Calculated properties

r2SCAN gives calcium metatantalate (space group #38) a net spin moment of 0.0 Bohr magnetons per atom.

r2SCAN predicts that Lu2CuAl3 (space group R-3m) has a density ρ of 7.53 g cm⁻³, a decomposition energy ΔEd (compound minus competing phases) of 17 meV/atom, a cohesive energy of 4.39 eV atom⁻¹ and a density of states at the Fermi energy of 0.52 per eV per atom.

the study of doping limits (r2SCAN, against HSE06's band edges) gives N2Se2ZnZr2 (space group #160) a p-type pinning energy relative to the VBM of -0.28 eV and a depth of the n-type pinning level below the bottom of the conduction band of 0.09 eV.

r2SCAN+DMFT at 600 K with a fixed double counting, paramagnetic predicts that Co7GaLu4 (space group #166) (double counting: fixed, kelvin: 600) has a DMFT gap in the paramagnetic phase of 0.0 eV.

r2SCAN+rVV10 predicts that RhS6Sc3 (space group #43) has a bulk elastic modulus of 66 GPa.

r2SCAN+rVV10 predicts that Sr2GeSe2S2 (space group Ama2) has a net spin moment of 0.0 Bohr magnetons per atom.

r2SCAN+rVV10 gives hexagonal GST a shear modulus of elasticity of 25 GPa and a modulus of elasticity of 62 GPa.

r2SCAN+rVV10 gives As2SrZn (space group #11) a density ρ of 5.48 g cm⁻³, a decomposition energy ΔEd (compound minus competing phases) of 9 meV/atom and a cohesive energy of 3.29 eV atom⁻¹.

PBEsol gives GeSc3Si4 (space group #174) a volume of 17 Å3/atom.

r2SCAN gives AlBaSi(10-11) surface (space group #187) a r2SCAN molecular adsorption energy of NH3 of -0.66 eV.

r2SCANh predicts that ordered MgSiAs1.5P0.5 (space group #5) has a computed Eg of 2.0 eV.

r2SCAN+rVV10 gives TiSnSeS2 (space group Pnma) a heat of formation of -1.1 eV atom⁻¹.

r2SCAN+rVV10 predicts that Ca3Se2Te (space group #194) has a shear modulus of elasticity of 33 GPa and a modulus of elasticity of 81 GPa.

r2SCAN gives Ga4TmZr(10-3) surface (space group #12) a work function Φ of 4.1 eV.

r2SCAN predicts that Pt15MoS16 (space group I-4) has a bulk elastic modulus of 152 GPa.

r2SCAN predicts that Co3NiSi8 (space group #139) has a bulk elastic modulus of 195 GPa.